Calculated properties

KPuBr₆ in R-3 was studied in r2SCAN+U, where its formation energy per atom equals -1.41 eV/atom. PtBi3 in Im-3 was studied in r2SCAN+rVV10, where its formation energy per atom equals -0.15 eV/atom.